Calculated properties

Compound; Space group; System; Method; Remark; Np↑ − Np↓ in the atom's PAW sphere [electrons]
wurtzite ZnO; P63mc; Ag on Zn's site next to F on O's site, charge +1, spin 1/2, about Cs symmetry, nucleus: O with 3 Zn at 1.94 to 1.99 Å and 1 Ag at 2.05 Å, 2.05 Å from the atom with the most spin, mean of 2 alike; HSE; -; 0.118
hexagonal germanium dioxide; -; N_{O}-N_{O} associate, charge +1, spin 1/2, about C1 symmetry, nucleus: O with 2 Ge at 1.72 to 1.75 Å, 3.66 Å from the atom with the most spin; HSE; -; 0.007
o-hafnium oxide; Pca21, #29; Ti_{Hf}-Sc_{Hf} associate, charge 0, spin 1/2, about C1 symmetry, nucleus: O with 1 Ti at 2.03 Å, 1 Hf at 2.30 Å and 1 Sc at 2.38 Å, with the most spin; HSE; "a lower, rearranged state exists; the electron may be partly the host's own"; 0.676
α-quartz SiO2; P3221; Ge on Si's site next to S on O's site, charge +1, spin 1/2, about C1 symmetry, nucleus: O with 2 Si at 1.62 Å, 3.31 Å from the atom with the most spin; HSE; -; 0.009
baddeleyite (zirconia); -; Ge_{Zr}-Al_{Zr} associate, charge 0, spin 1/2, about C1 symmetry, nucleus: O with 1 Al at 1.93 Å and 1 Zr at 2.21 Å, with the most spin; HSE; a lower, rearranged state exists; 0.669
theta-alumina; C2/m, #12; Vac_{Al}-Hf_{Al} associate, charge -1, spin 1/2, on the Al site with 4 O at a mean 1.77 Å and the Al site with 6 O at a mean 1.93 Å, about Cs symmetry, nucleus: O with 2 Al at 1.89 to 1.90 Å, with the most spin; HSE; -; 0.712
hexagonal lanthanum oxide; P-3m1, #164; Vac_{O}-Zr_{La} associate, charge +2, spin 1/2, on the O site with 4 La at a mean 2.39 Å, about C3v symmetry, nucleus: O with 6 La at 2.59 to 2.82 Å, 2.59 Å from the atom with the most spin, mean of 3 alike; HSE; -; 0.004
wurtzite aluminum nitride; -; N_{i}-N_{i} associate, charge +1, spin 1/2, about C1 symmetry, nucleus: N with 1 N at 1.39 Å and 3 Al at 1.88 to 1.97 Å, 2.38 Å from the atom with the most spin; HSE; -; 0.031
bixbyite indium oxide; -; Au_{In}, charge +1, spin 1/2, on the In site with 6 O at a mean 2.18 Å, about Ci symmetry, nucleus: O with 3 In at 2.13 to 2.20 Å and 1 Au at 2.27 Å, 2.27 Å from the atom with the most spin, mean of 2 alike; HSE; this charge is never the stable one; 0.210
HfZrO4; Pc; C on O's site next to Mg on Hf's site, polar orthorhombic phase, Hf and Zr in alternate (001) planes, charge +1, spin 1/2, on the O site with 2 Hf and 1 Zr at a mean 2.11 Å, about C1 symmetry, nucleus: O with 2 Zr at 2.10 to 2.30 Å and 2 Hf at 2.13 to 2.20 Å, 2.61 Å from the atom with the most spin; HSE; this charge is never the stable one; 0.014
hexagonal boron nitride; -; N_{B}, at the measured lattice, charge +1, spin 1/2, about D3h symmetry, nucleus: N with 1 N at 1.38 Å and 2 B at 1.48 Å, 1.38 Å from the atom with the most spin, mean of 3 alike; HSE; -; 0.065
β-gallium oxide; C2/m, #12; O_{i}-Zr_{Ga} associate, charge 0, spin 1/2, on the Ga site with 6 O at a mean 2.00 Å, about C1 symmetry, nucleus: O with 2 Ga at 1.86 to 1.92 Å, 1 O at 2.05 Å and 1 Zr at 2.06 Å, 2.05 Å from the atom with the most spin; HSE; this charge is never the stable one; 0.232
cubic Y2O3; Ia-3; Ge on Y's site next to Ge on Y's site, charge -1, spin 1/2, on the Y site with 6 O at a mean 2.28 Å and the Y site with 6 O at a mean 2.28 Å, about C1 symmetry, nucleus: O with 1 Ge at 1.78 Å and 2 Y at 2.22 to 2.50 Å, 1.78 Å from the atom with the most spin; HSE; this charge is never the stable one; 0.087